## 2H-phase MoTe<sub>2</sub> (P63/mmc) with 4.17% Sn-for-Mo substitution (dopant concentration 5.4×10²⁰ cm⁻³), bulk layered crystal, periodic array of neutral dopants, at the undoped r2SCAN+rVV10 lattice, no spin-orbit coupling
r2SCAN on r2SCAN+rVV10 geometries results
remark: not checked against measurements; one dopant per cell can't show mixed charge states
ratio of free-carrier concentration in the host bands to dopant concentration: 0.00

## 2H-phase MoSe<sub>2</sub> (P63/mmc) with 1% S-for-Se substitution (dopant concentration 3.2×10²⁰ cm⁻³), bulk layered crystal, periodic array of neutral dopants, at the undoped r2SCAN+rVV10 lattice, no spin-orbit coupling
r2SCAN on r2SCAN+rVV10 geometries results
remark: not checked against measurements
ratio of free-carrier concentration in the host bands to dopant concentration: 0.00

## bulk GaAs (F-43m) in which 3.12% of the arsenic sites are occupied by antimony (impurity density 6.9×10²⁰ cm⁻³), periodic array of neutral dopants, at the undoped r2SCAN lattice, no spin-orbit coupling
TASK on r2SCAN geometries results
remark: not checked against measurements
ratio of free-carrier concentration in the host bands to dopant concentration: 0.00

## 2H-phase MoSe<sub>2</sub> (P63/mmc) with 2.08% S-for-Se substitution (dopant concentration 6.7×10²⁰ cm⁻³), bulk layered crystal, periodic array of neutral dopants, at the undoped r2SCAN+rVV10 lattice, no spin-orbit coupling
r2SCAN on r2SCAN+rVV10 geometries results
remark: not checked against measurements
ratio of free-carrier concentration in the host bands to dopant concentration: 0.00

## 2H-phase MoTe<sub>2</sub> (P63/mmc) with 2.08% O-for-Te substitution (dopant concentration 5.4×10²⁰ cm⁻³), bulk layered crystal, periodic array of neutral dopants, at the undoped r2SCAN+rVV10 lattice, no spin-orbit coupling
LAK on r2SCAN+rVV10 geometries results
remark: not checked against measurements
ratio of free-carrier concentration in the host bands to dopant concentration: 0.00

## SiGe (F-43m) with Pb on 1.56% of the Si sites (3.7×10²⁰ cm⁻³), ordered alloy, periodic array of neutral dopants, at the undoped r2SCAN lattice, no spin-orbit coupling
TASK on r2SCAN geometries results
remark: not checked against measurements
ratio of free-carrier concentration in the host bands to dopant concentration: 0.00

## InAlP2 (P-4m2) with Si on 1.56% of the P sites (3.4×10²⁰ cm⁻³), ordered alloy, periodic array of neutral dopants, at the undoped r2SCAN lattice, no spin-orbit coupling
LAK on r2SCAN geometries results
remark: not checked against measurements; one dopant per cell can't show mixed charge states
ratio of free-carrier concentration in the host bands to dopant concentration: 0.00

## AlAs (F-43m) with O on 3.12% of the As sites (6.8×10²⁰ cm⁻³), periodic array of neutral dopants, at the undoped r2SCAN lattice, site symmetry 3m, no spin-orbit coupling
LAK on r2SCAN geometries results
remark: not checked against measurements; one dopant per cell can't show mixed charge states
ratio of free-carrier concentration in the host bands to dopant concentration: 0.00

## O-substituted GaP (F-43m, P-site dopant fraction 6.25%, dopant concentration 1.5×10²¹ cm⁻³), periodic array of neutral dopants, at the undoped r2SCAN lattice, no spin-orbit coupling
HSE06 on r2SCAN geometries results
remark: not checked against measurements; one dopant per cell can't show mixed charge states
ratio of free-carrier concentration in the host bands to dopant concentration: 0.00

## MgZnO<sub>2</sub> (Pmc2₁) containing 6.6×10²⁰ cm⁻³ Ge dopants on Mg sites (Ge occupancy of 3.12% of the Mg sites), ordered alloy, periodic array of neutral dopants, at the undoped r2SCAN lattice, no spin-orbit coupling
TASK on r2SCAN geometries results
remark: not checked against measurements; one dopant per cell can't show mixed charge states
ratio of free-carrier concentration in the host bands to dopant concentration: 0.00

## 2H-phase MoS<sub>2</sub> (P63/mmc) with 1% O-for-S substitution (dopant concentration 3.7×10²⁰ cm⁻³), bulk layered crystal, periodic array of neutral dopants, at the undoped r2SCAN+rVV10 lattice, no spin-orbit coupling
LAK on r2SCAN+rVV10 geometries results
remark: not checked against measurements
ratio of free-carrier concentration in the host bands to dopant concentration: 0.00

## InGaZnO4 (R3m) with Sr on 6.25% of the Zn sites (7.7×10²⁰ cm⁻³), crystal with Ga and Zn in separate layers, periodic array of neutral dopants, at the undoped r2SCAN lattice, site symmetry m, no spin-orbit coupling
r²SCAN results
remark: not checked against measurements
ratio of free-carrier concentration in the host bands to dopant concentration: 0.00

## Tl-doped 3C-SiC (F-43m) with 3.12% of the C sites substituted (1.5×10²¹ cm⁻³), periodic array of neutral dopants, at the undoped r2SCAN lattice, no spin-orbit coupling
TASK on r2SCAN geometries results
remark: not checked against measurements; one dopant per cell can't show mixed charge states
ratio of free-carrier concentration in the host bands to dopant concentration: 0.00